Simulation summary

* AlLaMgY [P4mm]: r²SCAN D_calc 4.218 g/cm³, mean distance to the closest neighbouring atom 3.210 angstrom, lattice parameter a 3.761 angstrom, lattice constant c 7.769 angstrom, mean distance between the magnesium site and the 13 closest atoms 3.503 angstrom
* Ni2CuIn [Fm-3m]: r²SCAN D_calc 9.499 g/cm³, mean distance to the closest neighbouring atom 2.561 angstrom, lattice parameter a 5.914 angstrom, mean distance between the indium site and the 8 closest atoms 2.561 angstrom
* BGa3N2P2 [P3m1]: r²SCAN D_calc 4.717 g/cm³, mean distance to the closest neighbouring atom 1.924 angstrom, lattice parameter a 3.342 angstrom, lattice constant c 11.28 angstrom, mean first-shell distance ⟨R⟩ for the Ga site 2.015 angstrom
* AgCu2Ga4Ir [P3m1]: r²SCAN D_calc 9.570 g/cm³, mean distance to the closest neighbouring atom 2.535 angstrom, lattice parameter a 4.223 angstrom, lattice constant c 7.932 angstrom, mean first-shell distance ⟨R⟩ for the Ga site 2.828 angstrom
* Ir3O8Ta [R-3]: r²SCAN D_calc 12.29 g/cm³, mean distance to the closest neighbouring atom 2.008 angstrom, lattice parameter a 6.956 angstrom, lattice constant c 8.566 angstrom, mean distance between the iridium site and the 6 closest atoms 2.017 angstrom
* CuScTi [Cmmm]: PBEsol D_calc 5.191 g/cm³, mean distance to the closest neighbouring atom 2.722 angstrom, lattice parameter a 4.294 angstrom, unit cell dimension b 10.77 angstrom, lattice constant c 4.325 angstrom, mean distance between the scandium site and the 12 closest atoms 2.914 angstrom
* RuSi [Fm-3m]: r²SCAN D_calc 7.476 g/cm³, mean distance to the closest neighbouring atom 2.430 angstrom, lattice parameter a 4.860 angstrom, minimum pair distance r_min around Ru sites 2.430 angstrom [measured: RuSi (FeSi type, P213): density 8.25 g/cm³]
* CrNZr2 [P63/mmc]: r²SCAN (remark: not the ground state) D_calc 6.374 g/cm³, mean distance to the closest neighbouring atom 2.447 angstrom, lattice parameter a 3.210 angstrom, lattice constant c 14.51 angstrom, mean distance between the zirconium site and the 3 closest atoms 2.278 angstrom